| Formula | Symmetry | System | Theory | Remark | Result |
|---|---|---|---|---|---|
| InAlN2 | P3m1, trigonal | neutral V(N) (next to 3 Al and 1 In), vs. pure elements, 36 atoms/cell | PET-OMat-S (machine-learned potential) | - | defect formation energy 3.04 eV |
| Ta2ReMn | Pmma | - | DFT-HSE06 | - | transverse speed of sound in a polycrystal 3.109 km/s; elastic Debye temperature 415.0 K |
| Li4TaNbV2S8 | Imm2 | - | DFT-PBEsol | doubtful: it relaxed to a cell whose proportions differ from the given one's by over 8% | hole mass (harmonic mean over directions) 0.826 m_e; energy of mixing from Li2NbVS4 and Li2TaVS4 in the P-6m2 structure -0.622 meV/atom |
| YFeC | P42/mmc, tetragonal | - | r2SCAN+rVV10 | - | density of states within about 0.4 eV of the Fermi level 0.641 states/eV per atom; spin polarisation near the Fermi level -44.88 %; largest spin moment on one atom 1.885 μB |
| Bi5SbSe2Te7 | P1, triclinic | - | HSE06+D3(BJ) | - | computed widest gap near the Fermi level 0.417 eV; computed gap between filled and empty levels 0.417 eV |
| TiMoN2 | P-3m1, trigonal | - | DFT-r2SCAN | - | energy of formation -1.15 eV per atom |
| C54-titanium disilicide | - | Cd(Si), x_Cd = 25% | PBEsol+DMFT | - | largest lasting moment of a d shell in the paramagnet 0.225 μB; largest instantaneous moment of a d shell 1.675 μB |
| Y6SbP2S3 | P-1, triclinic | C(S) (site 2 of 2), site fraction 1/9 | rev-vdW-DF2 | - | density of states within about 0.4 eV of the Fermi level 0.279 states/eV per atom |
| Hf6PtBi | Pm-3, cubic | neutral Bi(Hf), 32-atom supercell | DFT-r2SCAN | - | mean outward shift of the defect site's first shell of neighbours 0.061 Å; largest shift of a host atom 0.163 Å |
| Rb2NaErF6 | Fm-3m, cubic | Lu(Er), site fraction 1/4 | HLE16 | - | net spin moment of the cell 9 μB; largest spin moment on one atom 2.582 μB |
| Fe3Al2Si | P63/mmc, hexagonal | (10-10) facet, 12.4 Å thick | r2SCAN+rVV10 | - | density of states within about 0.2 eV of the Fermi level 0.440 states/eV per atom; spin polarisation near the Fermi level -23.36 %; largest spin moment on one atom 2.568 μB |
| MgCd3TeSe3 | P1, triclinic | - | DFT-r2SCAN | - | volume 29.8 Å³ per atom |
| TaNbAgS4 | - | neutral Ag-on-Nb antisite in a sheet, 28-atom cell, from the pure elements | DFT-PBEsol | - | defect formation energy 4.77 eV |
| Y3Fe8Ni | R-3m, rhombohedral | neutral V(Fe) (6-fold site), vs. pure elements, 36 atoms/cell | DFT-r2SCAN | - | defect formation energy 1.64 eV |
| HfNb2TiO8 | Imm2, orthorhombic | (100) facet, 10.1 Å thick | r2SCAN+rVV10 | - | density of states within about 0.2 eV of the Fermi level 0.433 states/eV per atom |
| MnFePdNi | P3m1, trigonal | - | SevenNet-0 (machine-learned potential) | - | volume 12.7 Å³ per atom |
| Pb3TiO5 | P21, monoclinic | - | DFT-PBEsol | - | energy of formation -1.78 eV per atom |
| Mg8NiPd5Cu2 | P2/m | - | DFT-HSE06 | - | computed band gap 0.00 eV |
| Hf3Co2Ni4Si6 | C2/m | neutral Si vacancy (site 3 of 3), 45-atom cell | DFT-r2SCAN | - | mean outward shift of the defect site's first shell of neighbours -0.144 Å; largest shift of a host atom 0.296 Å |
| CaCu2O4 | Pmna, orthorhombic | Hg(Cu), site fraction 1/8 | DFT-HSE06 | - | lattice constant a 5.323 Å; lattice constant b 3.962 Å; lattice constant c 8.380 Å; mean distance from the doped site to its 4 nearest neighbours 2.084 Å; change in volume per atom 2.629 % |
| MgCdHf2Ti2O10 | Cm, monoclinic | - | DFT (LDA) | - | computed band gap 3.07 eV |
| Sc6RuP2 | P-62m | (10-10) surface, 12.4 Å film | r2SCAN+rVV10+SOC | - | density of states within about 0.2 eV of the Fermi level 0.963 states/eV per atom |
| Ca2Al2Se5 | P-3m1 | Ge substituting for Al, 1 in 8 | r2SCAN+D3(BJ) | - | substitution energy 2.34 eV |
| Hf4SiC2 | P21/m, monoclinic | neutral V(Hf) (3-fold site), 28-atom supercell | HISS | - | density of states within about 0.4 eV of the Fermi level 0.311 states/eV per atom |
| PdAuIn2 | P-3m1, trigonal | (10-10) facet, 3.6 Å thick | DFT-HSE06 | doubtful | density of states within about 0.2 eV of the Fermi level 0.403 states/eV per atom |
| Cs4ZnAs2 | R-3m | (11-20) surface, 9.2 Å film | DFT-HSE06 | - | computed smallest direct gap 0.850 eV |
| CaYAu2Ga4 | Amm2, orthorhombic | Mg(Ca), site fraction 1/4 | DFT-PBEsol | - | density of states within about 0.4 eV of the Fermi level 0.287 states/eV per atom |
| WAl | - | (001) slab, ~12 Å thick ({100} of the parent cubic lattice) | DFT-PBEsol | - | density of states within about 0.2 eV of the Fermi level 0.211 states/eV per atom |
| Ag2CdGeS4 | Pmn21 | Mo substituting for Ag, 1 in 8 | DFT-r2SCAN | - | net spin moment of the cell 1 μB; largest spin moment on one atom 0.566 μB |
| BeP2 | C2/c | Al substituting for P (site 1 of 5), 1 in 16 | DFT-r2SCAN | - | computed gap between filled and empty levels 0.000 eV |
| RbKZn2P2 | P-3m1, trigonal | - | DFT (LDA) | - | hole mass (harmonic mean over directions) 0.170 m_e |
| Ag3CuIn4Te8 | P-4 | Cd substituting for In (site 2 of 3), 1 in 8 | vdW-DF2 | doubtful: it includes the strain energy of another functional's geometry | substitution energy 0.22 eV |